[r2SCAN] Sr4Pd5ZnP6 in Immm: plasma frequency ω_p = 2.93 eV, Fermi velocity v_F (rms) = 4.89 ×10⁵ m/s, interconnect figure of merit ρλ = 29.7 ×10⁻¹⁶ Ω m², ω_p,min = 2.25 eV, highest plasma frequency ω_p in any direction = 3.43 eV, figure of merit ρλ along the optimal transport axis = 22.3 ×10⁻¹⁶ Ω m²
[r²SCAN shifted to the HSE06 gap + spin-orbit coupling] trigonal ordered Cs0.5K0.5TlTe in P-3m1, trigonal: refractive index perpendicular to the c axis at 589 nm = 4.00, index of refraction along c at a wavelength of 589 nm = 3.75